compound & symmetry & system & functional & remark & result \\
\hline
the gas-phase ion-pair formation e⁻ + LaCl3(PH3) → LaCl3⁻ + PH3⁺ + e⁻ & - & - & PBE0-D3(BJ)//ωB97X-D3(BJ) & not checked against measurements & E$_{th}$ (thermochemical, 0 K) 8.96 eV \\
surface decomposition of SiBr$_4$* to SiBr$_3$* + Br* on the Si termination of Mo$_3$Si(110) & - & - & r2SCAN+rVV10//rev-vdW-DF2 & the same calculation in rev-vdW-DF2 missed its lab check; DFT didn't follow the whole path & forward activation barrier from the adsorbed reactant 0.20 eV; TS energy vs. gas-phase reactant -0.47 eV \\
a free-standing (101) film of 10 cation layers cut from tetragonal (P42/nmc) ZrO2 & - & indexed on a 3.6 × 3.6 × 5.2 Å cell, bare & r2SCAN+rVV10 & this method missed its lab check & percentage change from bulk in the separation of cation layers 1 and 2 (labelled from the surface inwards, mean of upper and lower faces) -1.7 %; percentage change from bulk in the separation of cation layers 2 and 3 (labelled from the surface inwards, mean of upper and lower faces) -0.2 %; percentage change from bulk in the separation of cation layers 3 and 4 (labelled from the surface inwards, mean of upper and lower faces) 0.0 %; percentage change from bulk in the separation of cation layers 4 and 5 (labelled from the surface inwards, mean of upper and lower faces) 0.1 %; percentage change from bulk in the separation of cation layers 5 and 6 (labelled from the surface inwards, mean of upper and lower faces) 0.2 % \\
P42/nmc-phase Hf$_{0.5}$Zr$_{0.5}$O$_2$ whose cation sites are 6.25% Al and whose O sites are 1.56% vacant, the vacancies compensating the dopant & - & in-plane lattice fixed to the polar phase's (111) plane at +1% biaxial strain, most stable orientation of this phase, one Hf$_{15}$Zr$_{15}$Al$_2$O$_{63}$ special quasirandom structure & HSE06 on r2SCAN+rVV10 geometries & not checked against measurements; the tetragonal cell is distorted, and is tetragonal only on average & calculated E$_g$ (counting any defect levels) 5.7 eV \\
amorphous SiO$_2$ surface with an OH density of 4.1 nm⁻² & - & reaction O-H* + Ru(EtCp)2 → O-Ru(EtCp)* + EtCpH (Ru(EtCp)2 = bis(ethylcyclopentadienyl)ruthenium) at a full inhibitor layer of hexamethyldisilazane (bound by SiMe3(NHSiMe3) + H* → SiC3H9* + SiC3H11N; 2.8 per nm²), cell footprint 1.45 nm² & rev-vdW-DF2//r2SCAN+rVV10 & not checked against measurements; from a constrained structure, not a true saddle; one patch of a glass that a learned potential made; the slab has a lower form & ΔE‡ relative to the separated reactants 5.01 eV; activation energy E$_a$ referenced to the adsorbed state 5.49 eV \\
gaseous pyrazine & - & - & r2SCAN-D4//ωB97X-D3(BJ) & not checked against measurements; more diffuse functions might bind the anion more; the ion is at best metastable & E(neutral) − E(anion) at the anion's equilibrium geometry 0.17 eV \\
the gas-phase ion-pair formation e⁻ + TiF4(thf) → TiF4⁻ + THF⁺ + e⁻ & - & thf: tetrahydrofuran & ωB97M-V//ωB97X-D3(BJ) & not checked against measurements & E$_{th}$ (thermochemical, 0 K) 8.20 eV \\
gaseous SiMe3(NHSiMe3) & - & - & PBE0-D3(BJ) & - & dipole moment 0.47 D; HOMO level -6.80 eV; calculated frontier orbital energy gap 6.47 eV; vibrational zero-point energy 624.8 kJ/mol; standard molar entropy S°_m(298 K) 520 J/(mol K); wavenumber of the strongest IR-active mode in the harmonic approximation 947 1/cm \\
hexagonal close-packed zirconium & - & - & RPBE + Boltzmann transport with electron-phonon scattering & - & phonon-limited electrical resistivity along a at 295 K 45.9 μΩ cm; electrical resistivity due to phonon scattering at 295 K, current along c 39.1 μΩ cm; 295 K lattice-scattering resistivity ρ$_{ph}$ (harmonic mean over the three principal axes) 43.4 μΩ cm; EMFP at 295 K (ρλ product / phonon-limited resistivity) 3.28 nm \\
gas-phase ion-pair formation e⁻ + Ni(CO)3(SMe2) → Ni(CO)3⁻ + Me2S⁺ + e⁻ & - & - & PBE0-D3(BJ)//ωB97X-D3(BJ) & not checked against measurements & E$_{th}$ (thermochemical, 0 K) 8.08 eV \\
formation of the CuH⁺/F⁻ ion pair in electron collisions with free CuHF molecules & - & - & CCSD(T)//ωB97X-D3(BJ) & not checked against measurements & E$_{th}$ (thermochemical, 0 K) 9.46 eV \\
gas-phase negative ion formation via e⁻ + HfCl$_3$(NiPr$_2$) → HfCl$_2$(NiPr$_2$)⁻ + Cl & - & - & ωB97M-V//ωB97X-D3(BJ) & not checked against measurements & E$_{th}$ (thermochemical, 0 K) 4.60 eV \\
zinc-blende InP & F-43m & vacancy of P next to interstitial H, charge +2, atom: In with 3 P at 2.50 to 2.51 Å, 3.0 Å from the defect & r²SCAN & - & QTAIM atomic charge of In in the ground state 0.79 e; defect-induced change in the Bader charge on indium -0.03 e \\
gas-phase dissociation Cu(acac)(CNMe) → Cu(acac) + CNMe & - & CNMe: methyl isocyanide, acac: acetylacetonato & ωB97M-V//ωB97X-D3(BJ) & not checked against measurements & 0 K bond dissociation energy 1.66 eV \\
reaction AlH* → Al* + H* on the Al/Co-terminated CoAl(110) surface & - & - & rev-vdW-DF2 & this method missed its lab check & forward activation barrier from the adsorbed reactant 0.16 eV \\
InGaZnO$_4$ in the amorphous phase & - & In atom (bonded to 6 O; 3.66 Å from the defect) at an O vacancy holding one H (charge -1; as H on metal; the missing O was bonded to 2 Ga and 1 Zn; nearest metals Ga at 1.9 Å, Zn at 2.1 Å, Ga at 2.7 Å, Ga at 3.1 Å and Zn at 3.4 Å) & HSE06 on r2SCAN geometries & such values missed their lab check, which had only other elements; a learned potential made the glass; it may ionize in a larger cell; metals trap two of the electrons, and in HSE06 such forms are almost never as stable as charge +1; the sign means little, as η is near 1 & ¹¹⁵In quadrupolar coupling constant C_Q -172 MHz \\